Computed values

body-centered tetragonal C, (101)-oriented surface, 8.6 Å film, hydrogen-capped / GGA-PBE / ionization energy 3.1 eV
Sn2Ge2H, sheet, with Br for the outermost H / r²SCAN+rVV10 / ionization energy 5.9 eV